Calculated properties

## Pt vacancy in a stack of amorphous HfO2 between Pt(111) electrodes, in the electrode's outer plane at interface 1, at a site bonded to 1 O + 9 Pt, 9.9×10¹³ per cm²
HSE06 hybrid DFT results
remark: one site in one model; run without spin; a hybrid's energy for a metal is a doubtful reference; not checked against measurements
formation energy at the electrode's Fermi level (against fcc Pt): 0.81 eV

## O interstitial in an O-enriched TiN(001)/a-ZrO₂/TiN(001) stack (+5.2 O/nm²), 1.9 Å from the electrode's outer plane at interface 1, 8.6×10¹³ per cm²
GGA-PBEsol results
remark: one site in one model; not checked against measurements
formation energy at the Fermi energy of the electrode, using the O₂ molecule as the chemical potential reference: -1.02 eV

## O interstitial in an Ru(0001)-electroded amorphous HfO₂ stack, 7.5 Å from the electrode's outer plane at interface 1, in the amorphous HfO2, 10.5×10¹³ per cm²
r2SCAN meta-GGA results
remark: one site in one model; includes another atom's leaving its site; includes a wider rearrangement of the stack; a lone defect's would differ; only one void was searched; not checked against measurements
formation energy at the Fermi energy of the electrode, using the O₂ molecule as the chemical potential reference: -3.65 eV

## H interstitial in a stack of amorphous HfO₂ between two Ti₃AlC(001) electrodes, 4.0 Å inside the electrode from interface 1, 7.2×10¹³ per cm²
LAK results
remark: one site in one model; not checked against measurements
formation energy at the Fermi energy of the electrode, using the H₂ molecule as the chemical potential reference: 0.09 eV

## vacant O site in a stack of non-crystalline Al₂O₃ between Mo(110) contacts, 5.7 Å from the electrode's outer plane at interface 2, in the amorphous Al2O3, at a site bonded to 2 Al, 8.9×10¹³ per cm²
LAK results
remark: one site in one model; includes a wider rearrangement of the stack; not checked against measurements
formation energy at the Fermi energy of the electrode, using the O₂ molecule as the chemical potential reference: 5.82 eV
E_scav(O), this site → interstitial in the electrode interior (negative = exothermic): 5.14 eV
energy to move O from this site to the nearer interface (negative if favorable): 1.99 eV

## O interstitial in an O-enriched TaN(001)/a-SiO₂/TaN(001) stack (+4.0 O/nm²), 8.3 Å from the electrode's outer plane at interface 1, in the amorphous SiO2, 8.0×10¹³ per cm²
r2SCAN meta-GGA results
remark: one site in one model; the defect moves or rebonds away from this site; includes a wider rearrangement of the stack; a lone defect's would differ; only one void was searched; not checked against measurements
formation energy at the Fermi energy of the electrode, using the O₂ molecule as the chemical potential reference: -3.13 eV

## interstitial H in a stack of monoclinic HfO2(010) between W(110) electrodes with 5.6 more O per nm², 3.3 Å inside the electrode from interface 1, 9.4×10¹³ per cm²
r2SCAN meta-GGA results
remark: one site in one model; not checked against measurements
formation energy at the Fermi energy of the electrode, using the H₂ molecule as the chemical potential reference: 0.80 eV

## Cl substituting for O in a stack of amorphous HfO₂ sandwiched between TaN(001) electrodes, 2.0 Å from the electrode's outer plane at interface 1, at a site bonded to 3 Hf + 1 Ta, 8.0×10¹³ per cm²
GGA-PBEsol results
remark: one site in one model; not checked against measurements
defect formation energy at the electrode Fermi level, referenced to Cl₂ and O₂ molecules: 3.97 eV

## vacant O site in a stack of non-crystalline Al₂O₃ between Ru(0001) contacts, 9.4 Å from the electrode's outer plane at interface 1, in the amorphous Al2O3, at a site bonded to 4 Al, 10.5×10¹³ per cm²
LAK results
remark: one site in one model; includes a wider rearrangement of the stack; a lone defect's would differ; far spins add noise; not checked against measurements
formation energy at the Fermi energy of the electrode, using the O₂ molecule as the chemical potential reference: 3.91 eV
E_scav(O), this site → interstitial in the electrode interior (negative = exothermic): 4.93 eV
energy to move O from this site to the nearer interface (negative if favorable): 0.92 eV

## La on Al's site in a stack of amorphous Al2O3 between TiN(001) electrodes with 5.2 more O per nm², 8.9 Å from the electrode's outer plane at interface 2, in the amorphous Al2O3, at a site bonded to 4 O, 8.6×10¹³ per cm²
r2SCAN meta-GGA results
remark: one site in one model; includes another atom's leaving its site; includes a wider rearrangement of the stack; not checked against measurements
formation energy at the electrode's Fermi level (against double hcp La and fcc Al): -0.54 eV

## substitutional C on the O site in a Mo(110)/monoclinic HfO₂(010)/Mo(110) stack with 5.6 excess O atoms per nm², 10.0 Å from the electrode's outer plane at interface 1, in the monoclinic HfO2, at a site bonded to 3 Hf, 9.4×10¹³ per cm²
HSE06 hybrid DFT results
remark: one site in one model; includes a wider rearrangement of the stack; a lone defect's would differ; not checked against measurements
ΔE_form (Fermi level of the electrode, bulk graphite and O₂ molecule references): 8.31 eV

## Si-for-Ru substitution in a metal-insulator-metal structure (Ru(0001) electrodes, amorphous SiO₂, 1.1 excess O per nm²), in the electrode's outer plane at interface 1, at a site bonded to 1 O + 9 Ru, 10.5×10¹³ per cm²
HSE06 hybrid DFT results
remark: one site in one model; run without spin; a hybrid's energy for a metal is a doubtful reference; not checked against measurements
formation energy at the electrode Fermi level, referenced to Si and hcp Ru: -1.60 eV

## O vacancy (V_O) in an MIM stack of monoclinic HfO₂(010) with TiN(001) electrodes, 3.7 more O atoms/nm², 9.6 Å from the electrode's outer plane at interface 2, in the monoclinic HfO2, at a site bonded to 4 Hf, 9.4×10¹³ per cm²
r2SCAN meta-GGA results
remark: one site in one model; includes a wider rearrangement of the stack; not checked against measurements
formation energy at the Fermi energy of the electrode, using the O₂ molecule as the chemical potential reference: 6.69 eV
ΔE for O scavenging from this site into an inner N site of the electrode, displaced N towards or into the interface (negative if favourable): 7.62 eV
oxygen scavenging energy of this site, with the O filling an existing N vacancy of the electrode (negative = favorable): 2.35 eV
energy to move O from this site to the nearer interface (negative if favorable): 4.34 eV

## Al on Zr's site in a stack of orthorhombic Hf0.5Zr0.5O2 between W(001) electrodes with 6.0 more O per nm², 8.1 Å from the electrode's outer plane at interface 1, in the orthorhombic Hf0.5Zr0.5O2, at a site bonded to 7 O, 7.5×10¹³ per cm²
HSE06 hybrid DFT results
remark: one site in one model; a hybrid's energy for a metal is a doubtful reference; not checked against measurements
formation energy at the electrode's Fermi level, against fcc Al and hcp Zr: 2.32 eV

## interstitial O in a stack of orthorhombic Hf0.5Zr0.5O2 between TiN(111) electrodes with 5.6 more O per nm², 1.2 Å from the electrode's outer plane at interface 1, 6.3×10¹³ per cm²
GGA-PBEsol results
remark: one site in one model; the defect moves or rebonds away from this site; not checked against measurements
formation energy at the Fermi energy of the electrode, using the O₂ molecule as the chemical potential reference: -4.33 eV

## interstitial H in a stack of amorphous HfO2 and amorphous SiO2 between TiN(001) electrodes with 1.7 more O per nm², 1.0 Å from the electrode's outer plane at interface 1 (with the amorphous HfO2), 8.6×10¹³ per cm²
r2SCAN meta-GGA results
remark: one site in one model; not checked against measurements
formation energy at the Fermi energy of the electrode, using the H₂ molecule as the chemical potential reference: 0.40 eV

## F on O's site in a stack of amorphous Al₂O₃ between Pt(111) electrodes, 2.5 Å from the electrode's outer plane at interface 1, at a site bonded to 2 Al + 1 Pt, 9.9×10¹³ per cm²
LAK results
remark: one site in one model; run without spin; not checked against measurements
defect formation energy at the electrode Fermi level, referenced to F₂ and O₂ molecules: -1.01 eV

## O interstitial in an W(110)-electroded amorphous Al₂O₃ stack, 3.5 Å inside the electrode from interface 1, 8.8×10¹³ per cm²
HSE06 hybrid DFT results
remark: one site in one model; not checked against measurements
formation energy at the Fermi energy of the electrode, using the O₂ molecule as the chemical potential reference: 0.71 eV

## La in place of Ta in the a-Ta₂O₅ stack between TiN(001) electrodes, with an added 5.2 O/nm², 10.3 Å from the electrode's outer plane at interface 1, in the amorphous Ta2O5, at a site bonded to 7 O, 8.6×10¹³ per cm²
r2SCAN meta-GGA results
remark: one site in one model; includes a wider rearrangement of the stack; a lone defect's would differ; not checked against measurements
formation energy at the electrode's Fermi level (against double hcp La and bcc Ta): -0.70 eV

## substitutional N at the O site in an amorphous SiO₂ stack between Mo(110) electrodes with 1.8 extra O/nm², 8.9 Å from the electrode's outer plane at interface 1, in the amorphous SiO2, at a site bonded to 2 Si, 8.9×10¹³ per cm²
r2SCAN meta-GGA results
remark: one site in one model; includes a wider rearrangement of the stack; a lone defect's would differ; not checked against measurements
defect formation energy at the electrode Fermi level, referenced to N₂ and O₂ molecules: 4.51 eV

## O vacancy in an m-HfO₂(001) stack contacted on both sides by TaC(001) electrodes, 4.7 Å from the electrode's outer plane at interface 2, in the monoclinic HfO2, at a site bonded to 3 Hf, 7.5×10¹³ per cm²
LAK results
remark: one site in one model; not checked against measurements
formation energy at the Fermi energy of the electrode, using the O₂ molecule as the chemical potential reference: 5.90 eV
E_scav(O), this site → interstitial in the electrode interior (negative = exothermic): 7.58 eV
oxygen scavenging energy of this site, with the O filling an existing C vacancy of the electrode (negative = favorable): 3.24 eV
energy to move O from this site to the nearer interface (negative if favorable): 0.92 eV

## W vacancy in a stack of amorphous SiO2 between W(110) electrodes with 1.8 more O per nm², in the electrode's outer plane at interface 1, at a site bonded to 2 O + 8 W, 8.8×10¹³ per cm²
GGA-PBEsol results
remark: one site in one model; not checked against measurements
formation energy at the electrode's Fermi level (against bcc W): 1.38 eV